At the one-shot HSE06 on r2SCAN+rVV10 orbitals and geometries level, a slab model of the monoclinic Hf0.5Zr0.5O2 (-111) surface (P21/c, free-standing, 6 cation layers) (Hf and Zr in alternate planes, bare, doped with 1 Si for Hf per 44 Å² cell, dopants in the second cation layer) (remark: the same calculation in r2SCAN+rVV10 missed its lab check) shows a segregation energy relative to the film center (negative = favorable) of 0.007 eV per Si.